Calculated properties

r²SCAN on r²SCAN+rVV10 geometries gives intact adsorbed benzene on adsorbate-free W(110) (surface concentration Γ = 0.88 nm⁻²) a work function of the adsorbate-covered surface of 4.20 eV.

r²SCAN on r²SCAN+rVV10 geometries predicts that intact adsorbed MoO2Cl2 on adsorbate-free Al(111) (surface concentration Γ = 0.91 nm⁻²) (remark: partly dissociated, with a bond stretched by over 18%; at best metastable, as a reacted form is lower) has a work function of the adsorbate-covered surface of 4.76 eV.

r²SCAN on r²SCAN+rVV10 geometries gives intact adsorbed AlMe2(OiPr) on adsorbate-free Ru(0001) (surface concentration Γ = 0.99 nm⁻²) (remark: at best metastable, as a reacted form is lower) a work function of the adsorbate-covered surface of 3.83 eV.

r²SCAN on r²SCAN+rVV10 geometries predicts that intact adsorbed EtCOOH on clean NiAl(110) surface (surface concentration Γ = 1.08 nm⁻²) has a work function of the adsorbate-covered surface of 3.60 eV.

r²SCAN on r²SCAN+rVV10 geometries gives intact adsorbed pyrrole on adsorbate-free Rh(111) (surface concentration Γ = 1.01 nm⁻²) a work function of the adsorbate-covered surface of 3.82 eV.

r²SCAN on r²SCAN+rVV10 geometries predicts that reacted SiH3(NMe2) (split into C2H7NSi (on Al and Ru) and 2 × H (on Ru)) on clean RuAl(110) surface (surface concentration Γ = 1.00 nm⁻²) (remark: other products may be lower) has a work function of the adsorbate-covered surface of 4.19 eV.

r²SCAN on r²SCAN+rVV10 geometries predicts that intact adsorbed H2O on Mo(110) slab with a p(2×1) array of O adatoms in threefold-coordinated hollows (½ monolayer) (surface concentration Γ = 0.89 nm⁻²) has a work function of the adsorbate-covered surface of 4.47 eV.

r²SCAN on r²SCAN+rVV10 geometries predicts that reacted MeSH (split into CH3S (on Si) and H (on Si)) on clean NiSi(010) (Pnma setting, b the shortest axis) (surface concentration Γ = 0.89 nm⁻²) (remark: the thin slab distorts; the surface is metastable, as it has a lower form; other products may be lower) has a work function of the adsorbate-covered surface of 4.28 eV.

r²SCAN on r²SCAN+rVV10 geometries predicts that intact adsorbed HfCl4 on adsorbate-free Co(0001) (surface concentration Γ = 1.19 nm⁻²) has a work function of the adsorbate-covered surface of 4.78 eV.

r²SCAN on r²SCAN+rVV10 geometries gives reacted HBr (split into Br (on Ir) and H (on O)) on Ir(111), with a quarter layer of O in fcc hollows (2×2) (coverage 0.98 per nm²) (remark: other products may be lower) a work function of the adsorbate-covered surface of 5.46 eV.

r²SCAN on r²SCAN+rVV10 geometries predicts that reacted InMe3 (split into C2H6In (on Si and Ti) and CH3 (on Si)) on bare, unpassivated (001) surface of the C54 polymorph of TiSi$_2$ (surface concentration Γ = 0.64 nm⁻²) (remark: the thin slab distorts; the surface is metastable, as it has a lower form; other products may be lower) has a work function of the adsorbate-covered surface of 3.62 eV.

r²SCAN on r²SCAN+rVV10 geometries gives reacted N2O (split into N2 (on Ti) and O (on Ti)) on clean TiN(100) surface (surface concentration Γ = 0.86 nm⁻²) (remark: other products may be lower) a work function of the adsorbate-covered surface of 3.64 eV.

r²SCAN on r²SCAN+rVV10 geometries predicts that intact adsorbed ZrCl4 on bare CoSi2(111), ending in a Si-Co-Si trilayer (coverage 0.91 per nm²) (remark: at best metastable, as a reacted form is lower) has a work function of the adsorbate-covered surface of 5.44 eV.

r²SCAN on r²SCAN+rVV10 geometries gives intact adsorbed GeF4 on adsorbate-free Cu(111) (surface concentration Γ = 1.14 nm⁻²) (remark: at best metastable, as a reacted form is lower) a work function of the adsorbate-covered surface of 6.23 eV.